Computed values

WRh2Pd [Pmmn] / DFT-r2SCAN / zz component of the W electric-field-gradient tensor in its principal axis system: 6.12 ×10²¹ V/m² / W quadrupolar asymmetry parameter ηQ: 0.26 / zz component of the Rh electric-field-gradient tensor in its principal axis system: -2.35 ×10²¹ V/m² / Rh quadrupolar asymmetry parameter ηQ: 0.35 / zz component of the Pd electric-field-gradient tensor in its principal axis system: 3.27 ×10²¹ V/m² / Pd quadrupolar asymmetry parameter ηQ: 0.48
Mg2Mn3O8 [P63mc] / r2SCAN+U / zz component of the Mn electric-field-gradient tensor in its principal axis system: 5.85 ×10²¹ V/m² / Mn quadrupolar asymmetry parameter ηQ: 0.10 / Mn quadrupolar coupling constant CQ (absolute value): 46.7 MHz / Mn NQR frequency ν_NQR (highest line): 14.0 MHz
Y4PtZn [F-43m] / DFT-r2SCAN / zz component of the Zn electric-field-gradient tensor in its principal axis system: 1.62 ×10²¹ V/m² / Zn quadrupolar asymmetry parameter ηQ: 0.00 / Zn quadrupolar coupling constant CQ (absolute value): 4.79 MHz / Zn NQR frequency ν_NQR (highest line): 1.44 MHz
CsLi2(OH)3 [P21/m] / DFT-r2SCAN / zz component of the Cs electric-field-gradient tensor in its principal axis system: 2.74 ×10²¹ V/m² / Cs quadrupolar asymmetry parameter ηQ: 0.98 / Cs quadrupolar coupling constant CQ (absolute value): 0.227 MHz / Cs NQR frequency ν_NQR (highest line): 0.044 MHz / zz component of the Li electric-field-gradient tensor in its principal axis system: -0.136 ×10²¹ V/m² / Li quadrupolar asymmetry parameter ηQ: 0.99
ScIn(PO4)2 [I-4m2] / DFT-r2SCAN / zz component of the Sc electric-field-gradient tensor in its principal axis system: -0.40 ×10²¹ V/m² / Sc quadrupolar asymmetry parameter ηQ: 0.00 / Sc quadrupolar coupling constant CQ (absolute value): 2.11 MHz / Sc NQR frequency ν_NQR (highest line): 0.452 MHz / zz component of the In electric-field-gradient tensor in its principal axis system: -0.86 ×10²¹ V/m² / In quadrupolar asymmetry parameter ηQ: 0.00
La2HfO5 [Cmcm] / DFT-r2SCAN / zz component of the La electric-field-gradient tensor in its principal axis system: -14.5 ×10²¹ V/m² / La quadrupolar asymmetry parameter ηQ: 0.95 / La quadrupolar coupling constant CQ (absolute value): 72.2 MHz / La NQR frequency ν_NQR (highest line): 13.9 MHz / zz component of the Hf electric-field-gradient tensor in its principal axis system: 19.4 ×10²¹ V/m² / Hf quadrupolar asymmetry parameter ηQ: 0.94
Bi12VO20 [I23] / r2SCAN+U / zz component of the Bi electric-field-gradient tensor in its principal axis system: -57.7 ×10²¹ V/m² / Bi quadrupolar asymmetry parameter ηQ: 0.28 / Bi quadrupolar coupling constant CQ (absolute value): 589 MHz / Bi NQR frequency ν_NQR (highest line): 97.5 MHz / zz component of the V electric-field-gradient tensor in its principal axis system: 0.00 ×10²¹ V/m²
CrTiN2 [R-3m] / DFT-r2SCAN / zz component of the Cr electric-field-gradient tensor in its principal axis system: 1.86 ×10²¹ V/m² / Cr quadrupolar asymmetry parameter ηQ: 0.00 / Cr quadrupolar coupling constant CQ (absolute value): 6.76 MHz / Cr NQR frequency ν_NQR (highest line): 3.38 MHz / zz component of the Ti electric-field-gradient tensor in its principal axis system: 0.13 ×10²¹ V/m² / Ti quadrupolar asymmetry parameter ηQ: 0.00
D023 MgAg3 / DFT-r2SCAN / zz component of the Mg electric-field-gradient tensor in its principal axis system: 0.16 ×10²¹ V/m² / Mg quadrupolar asymmetry parameter ηQ: 0.00 / Mg quadrupolar coupling constant CQ (absolute value): 0.768 MHz / Mg NQR frequency ν_NQR (highest line): 0.230 MHz
WMoSn [I4/mmm] / DFT-r2SCAN / zz component of the W electric-field-gradient tensor in its principal axis system: 8.85 ×10²¹ V/m² / W quadrupolar asymmetry parameter ηQ: 0.00 / zz component of the Mo electric-field-gradient tensor in its principal axis system: -1.43 ×10²¹ V/m² / Mo quadrupolar asymmetry parameter ηQ: 0.00 / Mo quadrupolar coupling constant CQ (absolute value): 0.763 MHz / Mo NQR frequency ν_NQR (highest line): 0.229 MHz
ScHfZr2O [P4/mmm] / DFT-r2SCAN / zz component of the O electric-field-gradient tensor in its principal axis system: -1.71 ×10²¹ V/m² / O quadrupolar asymmetry parameter ηQ: 0.00 / O quadrupolar coupling constant CQ (absolute value): 1.06 MHz / O NQR frequency ν_NQR (highest line): 0.318 MHz
dhcp FeH [P63/mmc] / DFT-r2SCAN / zz component of the H electric-field-gradient tensor in its principal axis system: 0.03 ×10²¹ V/m²